Computed values

[r2SCAN] hexagonal Fe6Si2B (P-62m): rms displacement at 298 K (Fe, c) = 0.062 Å, rms displacement at 298 K (Fe, perpendicular to c) = 0.070 Å, rms displacement at 298 K (Si, c) = 0.079 Å, rms displacement at 298 K (Si, perpendicular to c) = 0.063 Å, rms displacement at 298 K (B, c) = 0.068 Å, rms displacement at 298 K (B, perpendicular to c) = 0.084 Å
[r2SCAN+rVV10] Ba2Cu2Te2S (C2/m): rms displacement at 298 K (Ba, a) = 0.113 Å, rms displacement at 298 K (Ba, b) = 0.105 Å, rms displacement at 298 K (Ba, c) = 0.106 Å, rms displacement at 298 K (Cu, a) = 0.157 Å, rms displacement at 298 K (Cu, b) = 0.175 Å, rms displacement at 298 K (Cu, c) = 0.164 Å
[r2SCAN+rVV10] monoclinic KSnC2O4F (P21/c): rms displacement at 298 K (K, a) = 0.151 Å, rms displacement at 298 K (K, b) = 0.141 Å, rms displacement at 298 K (K, c) = 0.136 Å, rms displacement at 298 K (Sn, a) = 0.132 Å, rms displacement at 298 K (Sn, b) = 0.118 Å, rms displacement at 298 K (Sn, c) = 0.151 Å
[r2SCAN] orthorhombic Cu2Sr2O5 (Pbam): rms displacement at 298 K (Sr, a) = 0.081 Å, rms displacement at 298 K (Sr, b) = 0.082 Å, rms displacement at 298 K (Sr, c) = 0.070 Å, rms displacement at 298 K (Cu, a) = 0.066 Å, rms displacement at 298 K (Cu, b) = 0.070 Å, rms displacement at 298 K (Cu, c) = 0.063 Å
[r2SCAN+U] orthorhombic VBaOF4 (Fdd2): rms displacement at 298 K (Ba, a) = 0.107 Å, rms displacement at 298 K (Ba, b) = 0.105 Å, rms displacement at 298 K (Ba, c) = 0.108 Å, rms displacement at 298 K (V, a) = 0.092 Å, rms displacement at 298 K (V, b) = 0.085 Å, rms displacement at 298 K (V, c) = 0.090 Å
[r2SCAN] MgGaO(BO3) (Pnma): rms displacement at 298 K (Mg, a) = 0.067 Å, rms displacement at 298 K (Mg, b) = 0.071 Å, rms displacement at 298 K (Mg, c) = 0.076 Å, rms displacement at 298 K (Ga, a) = 0.063 Å, rms displacement at 298 K (Ga, b) = 0.062 Å, rms displacement at 298 K (Ga, c) = 0.065 Å
[r2SCAN] orthorhombic ThLa2S5 (Pnma): rms displacement at 298 K (La, a) = 0.088 Å, rms displacement at 298 K (La, b) = 0.084 Å, rms displacement at 298 K (La, c) = 0.086 Å, rms displacement at 298 K (Th, a) = 0.081 Å, rms displacement at 298 K (Th, b) = 0.070 Å, rms displacement at 298 K (Th, c) = 0.077 Å
[r2SCAN] BaVO3Cl (Pnma): rms displacement at 298 K (O, a) = 0.112 Å, rms displacement at 298 K (O, b) = 0.101 Å, rms displacement at 298 K (O, c) = 0.111 Å, rms displacement at 298 K (Cl, a) = 0.112 Å, rms displacement at 298 K (Cl, b) = 0.103 Å, rms displacement at 298 K (Cl, c) = 0.144 Å
[r2SCAN+rVV10] Ba2Sr2P2O (I4/mmm): rms displacement at 298 K (Ba, c) = 0.100 Å, rms displacement at 298 K (Ba, perpendicular to c) = 0.131 Å, rms displacement at 298 K (Sr, c) = 0.129 Å, rms displacement at 298 K (Sr, perpendicular to c) = 0.102 Å, rms displacement at 298 K (P, c) = 0.092 Å, rms displacement at 298 K (P, perpendicular to c) = 0.108 Å
[r2SCAN+rVV10] tetragonal Hg2GeSiAs4 (I-4): rms displacement at 298 K (Hg, c) = 0.167 Å, rms displacement at 298 K (Hg, perpendicular to c) = 0.163 Å, rms displacement at 298 K (Ge, c) = 0.098 Å, rms displacement at 298 K (Ge, perpendicular to c) = 0.100 Å, rms displacement at 298 K (Si, c) = 0.097 Å, rms displacement at 298 K (Si, perpendicular to c) = 0.097 Å
[r2SCAN] trigonal neodymium dioxymonocyanamide (P-3m1): rms displacement at 298 K (N, c) = 0.082 Å, rms displacement at 298 K (N, perpendicular to c) = 0.115 Å
[r2SCAN] Mg2CdO3 (Cc): rms displacement at 298 K (O, a) = 0.087 Å, rms displacement at 298 K (O, b) = 0.086 Å, rms displacement at 298 K (O, c) = 0.090 Å
[r2SCAN] orthorhombic AlZnON (Pca21): rms displacement at 298 K (Zn, a) = 0.089 Å, rms displacement at 298 K (Zn, b) = 0.098 Å, rms displacement at 298 K (Zn, c) = 0.085 Å, rms displacement at 298 K (Al, a) = 0.064 Å, rms displacement at 298 K (Al, b) = 0.069 Å, rms displacement at 298 K (Al, c) = 0.063 Å
[r2SCAN+rVV10] hexagonal CsAs4O6I (P6/mmm): rms displacement at 298 K (I, c) = 0.151 Å, rms displacement at 298 K (I, perpendicular to c) = 0.121 Å
[r2SCAN+rVV10] LaAg3(CN)6·3H2O (P63/mcm): rms displacement at 298 K (O, c) = 0.135 Å, rms displacement at 298 K (O, perpendicular to c) = 0.241 Å, rms displacement at 298 K (N, c) = 0.122 Å, rms displacement at 298 K (N, perpendicular to c) = 0.176 Å, rms displacement at 298 K (H, c) = 0.175 Å, rms displacement at 298 K (H, perpendicular to c) = 0.260 Å
[r2SCAN] avogadrite (potassium tetrafluoroborate): rms displacement at 298 K (F, a) = 0.192 Å, rms displacement at 298 K (F, b) = 0.195 Å, rms displacement at 298 K (F, c) = 0.187 Å